Calculated properties

[DFT-HSE06] intermetallic TaAu5(110) (space group C2/m), 8.3 Å thick: calculated band gap = 0.00 eV
[r²SCAN0] K3 Se1 Ta1 Te3 (space group R3m), neutral Te-on-Ta antisite (Te_Ta), 32 atoms per supercell (remark: doubtful): calculated widest gap near the Fermi level = 1.665 eV
[DFT-PBEsol] intermetallic MnPt3(0001) (space group P63/mmc), 4.5 Å thick: mean distance to the nearest neighbour = 2.691 Å, distance between the film's outermost nuclei = 2.273 Å, shortest distance between two atoms = 2.681 Å
[PBEsol+SOC] D019 Fe3Ga: net magnetic moment = 1.58 μB/atom
[HSEsol+SOC] hafnium aluminum boride Hf2AlB6, slab cut parallel to the (10-10) plane, approximately 9 Å in thickness, {11-20}-oriented with respect to the parent hexagonal axes: calculated band gap = 0.00 eV
[DFT-PBEsol] Ru6Co6Cu3Ni (space group Fmm2): mean distance from Ni to its 12 nearest neighbours = 2.542 Å
[r²SCAN+SOC] intermetallic HfPd6Zn5(010) (space group Cmmm), 12.0 Å thick (remark: doubtful): density of states within about 0.2 eV of the Fermi level = 0.530 states/eV per atom
[DFT-r2SCAN] intermetallic Zr6RuBi2 (space group P31m), Nb replacing Zr (Nb_Zr) (14-fold site), 1-in-18 replacement: substitution energy = 0.58 eV
[DFT-PBEsol] iridium antimonide IrSb2 (space group P21/c), (010) facet, 13.1 Å thick: work function = 4.71 eV
[DFT-HSE06] cobalt gold silicide Co2AuSi4 (space group R-3m), Ga replacing Si (Ga_Si) (10-fold site), 1-in-16 replacement: substitution energy = 0.83 eV
[DFT-r2SCAN] intermetallic NbRu3Ni2Al4(010) (space group Amm2), 8.4 Å thick: surface energy = 2.23 J/m2
[DFT-HSE06] intermetallic Sr3Cu2Ga7 (space group C2/m): calculated band gap = 0.00 eV